| crystal | space group | theory | remark | computed band gap [eV] |
|---|---|---|---|---|
| LaFeGa5 | #123 | PBEsol+DMFT | not the ground state | 0.00 |